We ran r2SCAN-D4//ωB97X-D3(BJ) on gaseous TaCl2(OH) (name: dichloro(hydroxo)tantalum) (remark: a ground state's spin is unsure) and found that its electronic energy of the triplet relative to the singlet is 0.06 eV. We ran harmonic transition-state theory on optB88-vdW//rev-vdW-DF2 on the reaction CH3NH* → CH2NH* + H* on Si-terminated ZrSi2(021) (axes c < a < b) (remark: the same calculation in rev-vdW-DF2 missed its lab check on barriers) and found that its log10 of the forward rate constant in s⁻¹ (200 °C) is -1.2, its log10 of the forward rate constant in s⁻¹ (300 °C) is 1.3, its log10 of the forward rate constant in s⁻¹ (400 °C) is 3.0 and its log10 of the backward rate constant in s⁻¹ (300 °C, per site at unit coverages) is 5.4. When CH₃OH_ad → CH₂OH_ad + H_ad on IrSi (011) (Si-terminated, axes b < a < c) is calculated with r2SCAN+rVV10//rev-vdW-DF2 (remark: the same calculation in rev-vdW-DF2 missed its lab check), the activation barrier from the adsorbed reactant is 1.56 eV and the energy of the transition state relative to the gas-phase reactant is 0.36 eV. We ran r2SCAN-D4//ωB97X-D3(BJ) on the gas-phase reaction Al(CH3CH(CH3)O)(CH3)2 + Si(OH)(NH2)3 → Al(CH3CH(CH3)O)(OSi(NH2)3)(CH3) + CH4 (second reactant: a molecular model of a silanol on nitride; surface modeled: silicon nitride) (remark: not checked against measurements) and found that its activation enthalpy at 298 K (from separated reactants, singlet path) is -49.5 kJ/mol. We ran harmonic transition-state theory on RPBE//rev-vdW-DF2 on the reaction Ti(N(CH3)2)2Cl2* → Ti(N(CH3)2)Cl2* + N(CH3)2* on Si-terminated C54-TiSi2(111) precovered with 17.6 Si per nm² (1.36 nm² cell) (remark: the surface itself rearranges; the layer rearranges into a lower form than its reference; the layer has a lower arrangement that the search missed; the saddle has no imaginary mode on a rigid slab; counts from the reactant's rearranged layer; the search may have missed a lower arrangement of the layer; DFT didn't follow the whole path; the reactant is unbound in this method, so this means little) and found that its log10 of the forward rate constant in s⁻¹ (200 °C) is 7.9, its log10 of the forward rate constant in s⁻¹ (300 °C) is 8.6 and its log10 of the forward rate constant in s⁻¹ (400 °C) is 9.0. When the surface reaction cyclo[CH(O)CHCHCHCH](a) → CHCHCHCHCHO(a) on the Cu(111) facet is calculated with optB88-vdW//rev-vdW-DF2 (remark: not checked against measurements), the reaction energy (each species adsorbed separately) is 0.16 eV. When a bilayer of MoSSe (S-Mo-Se from the bottom) on MoSSe (Se-Mo-S from the bottom) midway between AbA BcB and AbA CaC stacking (sites lettered from the bottom, anions in capitals) is calculated with HSE06-D3(BJ) on r2SCAN+rVV10 geometries (remark: not checked against measurements; sensitive to the layer spacing, which this method didn't relax), the energy relative to AbA BcB stacking is 26.93 meV per unit cell. When the gas-phase dissociative ionization e⁻ + FeCpH(CO) → FeCp(CO) + H⁺ + 2 e⁻ is calculated with ωB97M-V//ωB97X-D3(BJ) (remark: not checked against measurements), the thermochemical threshold energy at 0 K is 15.74 eV. We ran DFT-PBEsol on adsorbed Rh cluster of size n = 3 on an isolated MoS₂ monolayer with a 1/16 fraction of S vacancies in its top S plane (lowest form found, unreacted with the surface) (remark: the same calculation in r2SCAN+rVV10 missed its lab check) and found that its energy per atom relative to the bulk metal is 1.44 eV and its binding energy per atom against free atoms (positive if bound) is 5.23 eV. When Y substituting for Al in B3 aluminum phosphide is calculated with DD-RSH-CAM (remark: not converged with the cell's size; a charge may not be stable), the transition level above valence band (+2/+1) is 0.10 eV, the transition level below conduction band (+2/+1) is 2.39 eV, the transition level above valence band (+1/0) is 0.25 eV and the transition level below conduction band (+1/0) is 2.24 eV. We ran DFT-r2SCAN on ruthenium interstitial in amorphous Ru₅₀Ti₅₀ (relaxed from the largest voids, mean over sites) (remark: this method missed its lab check; a learned potential made the glass; some hops don't start from their lowest state; the glass settled further at some sites; some hops end in hardly any well; single hops understate the barrier to diffusion) and found that its barrier of the easiest single hop is 1.03 eV. We ran DFT-r2SCAN on V_O–H complex with a single H in low-density a-InGaZnO₄ (density 4.75 g/cm³) (charge -1, with H bonded to Ga at 1.61 Å, Zn at 1.74 Å, and 2.71 Å from the nearest O) (remark: a learned potential made the glass; this method's wavenumbers just missed their lab check) and found that its highest harmonic wavenumber of H is 1801 cm-1 and its Bader charge of H is -0.44 e. When a gallium–phosphorus divacancy (V_Ga–V_P) in cubic gallium phosphide (charge +2, spin 1, about Cs symmetry, nucleus: Ga with 4 P at 2.35 to 2.37 Å, 4.43 Å from the atom with the most spin, mean of 2 alike) is calculated with r2SCAN on HSE06 geometries, the net spin on the atom (in its Voronoi cell) is 0.003 electrons. When the reaction OH* + BuPO3H2 → O2P(OH)Bu* + H2O (BuPO3H2 = butylphosphonic acid) on TiN(111) with θ(O) = 1 at the next N sites and θ(H) = 1/3 on top of the O (0.93 nm² cell) is calculated with rev-vdW-DF2//r2SCAN+rVV10 (remark: not checked against measurements), the reaction energy (from the separated reactants to the separated products) is -0.42 eV. We ran optB88-vdW//rev-vdW-DF2 on the reaction Mo((CH3)3CNH)(NH2)* + H* → Mo(NH2)* + (CH3)3CNH2* on Mo/N-terminated β-Mo2N(001) (remark: this method puts whole depositions too far uphill; the program warned about an electronic state) and found that its reaction energy (each species adsorbed separately) is 1.11 eV. We ran ωB97M-V//ωB97X-D3(BJ) on the gas-phase dissociative electron attachment e⁻ + InH(NEt2) → In(NEt2) + H⁻ (remark: not checked against measurements) and found that its thermochemical threshold energy at 0 K is 0.30 eV. When gaseous PMe2Ph (name: dimethyl(phenyl)phosphine) is calculated with ωB97M-V//ωB97X-D3(BJ) (remark: not checked against measurements), the vertical ionization energy is 8.14 eV and the adiabatic ionization energy is 7.46 eV. When a self-supporting film (orientation (0001), thickness 1.11 nm) of molybdenum phosphide (space group P6̄m2, hexagonal) (7 atomic layers, both faces Mo-terminated, with 5.5 N atoms/nm² adsorbed in an ordered layer on the top face) is calculated with RPBE on rescaled r2SCAN geometries (remark: not checked against measurements), the adsorption energy per N atom (against ½ N2, negative if bound, without zero-point energy) is -1.61 eV. We ran DFT-PBEsol on the band of the antisymmetric C-H stretch of CH3 bonded to C (the lower in wavenumber of 2 such; 2 modes per cell) at the reacting site after the step O-H* + Hf(MeCp)2Me(OMe) → O-Hf(MeCp)2(OMe)* + CH4 on (101) surface of α-cristobalite SiO₂ with 4.9 Q³ silanols/nm² (1.6 nm² cell) (remark: such values missed their lab check in r2SCAN+rVV10; the product may have lower forms) and found that its harmonic wavenumber (intensity-weighted mean) is 3020 cm-1. We ran r2SCAN with HSE06 band edges + a hydrogenic model with r2SCAN's band mass on interstitial Cu in beta-Ga2O3 (space group C2/m) (remark: a lower state may be missing; less sure for a partly filled d or f shell; the host's gap may be too narrow) and found that its transition level above valence band (+1/0) is 4.17 eV and its transition level below conduction band (+1/0) is 0.03 eV. We ran RPBE//rev-vdW-DF2 on Al(CH2CHCH2)I adsorbed on Al/Ir-terminated IrAl(110) (remark: the same calculation in rev-vdW-DF2 missed its lab check) and found that its formation energy (against Al(s), CH4(g), HI(g) and H2(g)) is 0.93 eV. We ran a collision-limit estimate on r2SCAN-D4//PBE0-D3(BJ) on the gas-phase reaction AsH2I → AsH2 + I (remark: not checked against measurements) and found that its log10 of an upper bound on the high-pressure rate constant in s⁻¹ (200 °C) is -5.9, its log10 of an upper bound on the high-pressure rate constant in s⁻¹ (300 °C) is -2.2 and its log10 of an upper bound on the high-pressure rate constant in s⁻¹ (400 °C) is 0.5. When the reaction SiO* → O* + Si* on Ru/Si-terminated CsCl-type RuSi(110) is calculated with RPBE//rev-vdW-DF2 (remark: not checked against measurements; a pose that displaces a surface atom is lower), the reaction energy (each species adsorbed separately) is 0.78 eV. We ran r2SCAN+rVV10 on adsorbed MoCl₅ on a fluorinated α-Al₂O₃ (0001) surface carrying 15.3 bridging F atoms per nm² (coverage 0.73 per nm², intact) and found that its net Bader charge on the adsorbate is 0.03 e, its vacuum level shift on adsorption is -0.41 eV and its magnitude of the adsorbate's Hirshfeld spin moment is 0.99 μB. When Mo at an interstitial site in zincblende gallium arsenide is calculated with DD-RSH-CAM, the distance from the Mo atom to its nearest neighbour, Ga (charge +2) is 2.57 Å, the distance from the Mo atom to its nearest neighbour, Ga (charge +1) is 2.53 Å and the distance from the Mo atom to its nearest neighbour, Ga (charge 0) is 2.53 Å. We ran r2SCAN+rVV10 on the reaction N-H* + Hf(OtBu)4 → N-Hf(OtBu)3* + tBuOH (Hf(OtBu)4 = tetrakis(tert-butoxo)hafnium) on amorphous Si₃N₄ surface with 4.3 NH₂ nm⁻² and 4.3 NH nm⁻² (2.33 nm² cell) (remark: not checked against measurements; its edge-sharing tetrahedra may be unusually reactive; one patch of a glass that a learned potential made; the slab has a lower form) and found that its reaction energy (from the separated reactants to the adsorbed products) is -1.31 eV, its reaction energy (from the separated reactants to the separated products) is -0.61 eV and its desorption energy of the gaseous product is 0.70 eV. When a C atom (bonded to 2 H and 2 C; one of 2 alike) of intact adsorbed BuOH on O(2×2)/Ru(0001) surface with hcp-site O at 1/4 ML coverage (coverage 0.99 per nm²) is calculated with r2SCAN ΔSCF on r2SCAN+rVV10 geometries (remark: not checked against measurements), the initial-state part of the C 1s shift (relative to C bonded to 2 H and 2 C in gaseous BuOH, 1.52 and 1.52 Å from its heavy neighbours, after adding the adsorbate-free surface's work function) is 0.92 eV. When the vapor-phase elimination of atomic Cl from NiCl₂(C₂H₄) to give NiCl(C₂H₄) is calculated with CCSD(T)//ωB97X-D3(BJ) (remark: not checked against measurements), the bond dissociation energy at 0 K is 2.50 eV. When the band of the twist of BH2 bonded to two Ge (one mode per cell) at the reacting site after the step BH3(g) + H* → BH2* + H2(g) (at a surface Ge atom next to Ge) on H/Si(001)-(2×1) (2.4 nm² cell) is calculated with DFT-PBEsol (remark: not checked against measurements; the product may have lower forms), the infrared intensity (per cell, field normal to the surface) is 0.0 km/mol. We ran LAK on r2SCAN geometries on an O atom (bonded to 3 Ga and 1 Zn; 3.54 Å from the defect) at an O vacancy holding one H (charge +1; as H on metal; the missing O was bonded to 1 In and 2 Ga; nearest metals Ga at 1.7 Å, In at 2.0 Å, Ga at 2.8 Å, Ga at 2.9 Å and Ga at 3.3 Å) in amorphous phase of In-Ga-Zn-O with 2:3:1 cation stoichiometry (remark: such values missed their lab check; a learned potential made the glass) and found that its quadrupole coupling C_Q of ¹⁷O is -1.57 MHz. When an In atom (bonded to 5 O; to 4 O without the defect; 2.88 Å from the defect) at interstitial H (charge -1; as a hydroxyl; nearest metals In at 2.6 Å, Zn at 2.6 Å, In at 2.6 Å, Zn at 2.7 Å and In at 2.9 Å) in amorphous In-Zn oxide (In:Zn = 1:1) is calculated with DFT-r2SCAN (remark: not checked against measurements; a learned potential made the glass; it may ionize in a larger cell; metals trap two of the electrons, and in HSE06 such forms are almost never as stable as charge +1; without the cell's charged background, about 0.2 eV higher per unit of positive charge; with the core hole its sign may differ), the initial-state In 1s binding-energy shift (relative to its element's mean in the defect-free film) is 0.33 eV and the initial-state In 1s binding-energy shift (relative to the same atom without the defect) is 0.00 eV. We ran DFT-r2SCAN on substitutional La on the Ir site at the (111) intrinsic stacking fault in iridium (space group Fm3̄m, cubic) and found that its Bader charge of La (on the site nearest the fault plane) is 1.27 e, its distance from La to its nearest atom (on the site nearest the fault plane) is 2.812 Å, its Bader charge of La (far from the fault) is 1.27 e, its distance from La to its nearest atom (far from the fault) is 2.798 Å and its relaxation volume (far from the fault) is 12.6 Å³.